Computed values

At the DFT-PBE level, a two-dimensional crystal of VOBr (vanadium(III) oxybromide) (εxx = +4%, other strain components zero, x ∥ shortest lattice vector) shows a net spin moment of 0.67 μB/atom.
At the PBE0@PBE level, WMo3S5Se3 in Pm shows a calculated direct gap Eg,dir of 2.329 eV.
According to EAM (force field), Fe4Co3Pt in P4/mmm (remark: doubtful: it relaxed to a cell whose proportions differ from the given one's by over 8%) has a Hill shear modulus of 77.96 GPa, a polycrystalline Young's modulus (Hill) of 208.9 GPa, an elastic constant C11 of 365.3 GPa, an elastic constant C12 of 95.09 GPa, an elastic constant C13 of 194.4 GPa and an elastic constant C33 of 259.8 GPa.
At the DFT-PBEsol level, L12 PdAu3 in Pm-3m shows a lowest q = 0 optical phonon frequency ν_opt (minus sign if imaginary) of 96.91 1/cm.
According to PW91, Ru2FeNi in C2/m ((001) biaxial strain, ε∥ = +2.4%, ε⊥ = 0) has a D(E) averaged from about 0.2 eV below to about 0.2 eV above EF of 1.197 states/eV per atom, a ⟨vF⟩ of 3.449 10⁵ m/s, a degree of spin polarisation around EF of -3.24 % and a maximum site-projected spin moment of 2.558 Bohr magnetons.
At the DFT-PBEsol level, SnWO5 in Pmn21 shows a calculated direct gap Eg,dir of 1.137 eV.
At the DFT-PBE level, SiSn in P2/c shows a mean atomic volume of 22.1 A^3/atom.
At the DFT-PBE level, Na3BiO4 in I-42m shows an incompressibility of 40 GPa.
According to SevenNet-l3i5 (machine-learned potential), FeAu2Ni in P4/mmm (remark: doubtful: it relaxed to a cell whose proportions differ from the given one's by over 8%) has a mean atomic volume of 14.7 A^3/atom.
At the LAK level, WTi3Se2Te6 in P3m1 shows a D(E) averaged from about 0.4 eV below to about 0.4 eV above EF of 0.456 states/eV per atom.
According to PET-OMat-S (machine-learned potential), LaPbAlNbO6 in F-43m (+1% biaxial strain in the (111) plane) has an E(ε) − E(0) of 1.241 meV atom⁻¹ and a half-trace of the in-plane stress tensor (compression negative) of 1.554 GPa.
According to hybrid DFT (HSE06), ZrSiO4 (zirconium silicate) in Cmmm has a calculated direct gap Eg,dir of 2.823 eV.